formula	symmetry	theory	result
ZrTiRh	P4/nmm	DFT-r2SCAN	V/N 17.2 A^3/atom
Na5VO5	Pbcm	DFT-HSE06	calculated minimum direct band gap 3.70 eV; calculated band gap with SOC 3.67 eV